At the rev-vdW-DF2//r2SCAN+rVV10 level, the reaction Ru(tmm)(CO)3 → Ru(CO)3* + tmm* (Ru(tmm)(CO)3 = tricarbonyl(trimethylenemethane)ruthenium) at a full inhibitor layer of (dimethylamino)trimethylsilane (bound by SiMe3(NMe2) → SiC5H14N* + ½ H2; 1.9 per nm²) on clean Cu(110) (1.08 nm² cell) (remark: not checked against measurements; a surface atom is drawn up, over an unknown barrier; the inhibitors move aside, over an unknown barrier) shows a reaction energy from the separated reactants to the adsorbed products of -0.15 eV. At the rev-vdW-DF2//r2SCAN+rVV10 level, tricarbonyl(trimethylenemethane)ruthenium adsorbed on a full inhibitor layer of benzaldehyde (bound by benzaldehyde → benzaldehyde*; 2.2 per nm²) on bare (100) face of TiN (1.78 nm² cell) (remark: not checked against measurements; its electronic state is in doubt) shows a ΔE_ads for the molecularly adsorbed state (negative = stable) of -0.27 eV. At the transition-state theory on rev-vdW-DF2//r2SCAN+rVV10 level, the reaction Ru(EtCp)2 → C14H17Ru* + H* (by C-H scission; Ru(EtCp)2 = bis(ethylcyclopentadienyl)ruthenium) at a full inhibitor layer of 1-octanethiol (bound by OctSH → C8H17S* + ½ H2; 5.7 per nm²) on clean Ru(0001) (1.57 nm² cell, gas at 10 Pa) (remark: not checked against measurements; from a constrained structure, not a true saddle; the final products' energy is unknown; the inhibitors move aside, over an unknown barrier; with estimated vibrations) shows a log10 of the net turnover frequency in s⁻¹ at 150 °C, neglecting competing reactions of -100.3, a log10 of the net turnover frequency in s⁻¹ at 250 °C, neglecting competing reactions of -81.4 and a log10 of the net turnover frequency in s⁻¹ at 350 °C, neglecting competing reactions of -68.6. At the transition-state theory on rev-vdW-DF2//r2SCAN+rVV10 level, the reaction O-H* + MoO2Cl2 → O-MoO2Cl* + HCl at a full inhibitor layer of butanethiol (bound by BuSH + OH* → C4H9S* + H2O; 3.8 per nm²), less one molecule per cell, on OH-terminated monoclinic HfO2(-111) (2.3 terminal and 2.3 bridging OH nm⁻²) (1.31 nm² cell, gas at 10 Pa) (remark: not checked against measurements; from a constrained structure, not a true saddle; with estimated vibrations) shows a log10 of the net turnover frequency in s⁻¹ at 250 °C, neglecting competing reactions of 0.0, a log10 of the net turnover frequency in s⁻¹ at 400 °C, neglecting competing reactions of 1.6 and a log10 of the net turnover frequency in s⁻¹ at 550 °C, neglecting competing reactions of 1.6. At the transition-state theory on rev-vdW-DF2//r2SCAN+rVV10 level, tricarbonyl(trimethylenemethane)ruthenium adsorbed on (110) face of tungsten with a half monolayer of atomic oxygen adsorbed in threefold hollow positions (2×1 periodicity) (1.13 nm² cell) (remark: not checked against measurements; a bond of the adsorbed molecule is much longer than in the gas; a lower, reacted state exists) shows an Arrhenius Ea for molecular desorption at 250 °C of 0.73 eV, a decadic logarithm of the molecular desorption rate constant in s⁻¹ at 150 °C of 10.8 and a decadic logarithm of the molecular desorption rate constant in s⁻¹ at 250 °C of 12.5. At the r2SCAN+rVV10 level, bis(ethylcyclopentadienyl)ruthenium adsorbed on a full inhibitor layer of (dimethylamino)dimethyl(3,3,3-trifluoropropyl)silane (bound by SiMe2(C2H4CF3)(NMe2) + H* → SiC5H10F3* + C2H7N; 2.1 per nm²), less one molecule per cell, on amorphous SiO2 with 4.1 OH per nm² (1.45 nm² cell) (remark: not checked against measurements; one patch of a glass that a learned potential made; the slab has a lower form) shows a ΔE_ads for the molecularly adsorbed state (negative = stable) of -1.16 eV.